- ordered Hf0.6Ti0.4Se2, two-dimensional structure: HSE06 ionization energy 5.83 eV
- Ni7Sn in Fm-3m, Pt on the Ni site (next to 12 Ni), 1 out of 28: PBEsol lattice constant a 7.184 Å, mean distance from the doped site to its 12 nearest neighbours 2.581 Å, change in volume per atom 1.131 %